First-principles data

Compound & Symmetry & Case & Functional & Mean density of states in a window of roughly ±0.4 eV centred on EF [states/eV per atom] \\
\hline
Pd8Ga2Bi & #12 & fixed Pd8Si2Bi cell & DFT-r2SCAN & 0.388 \\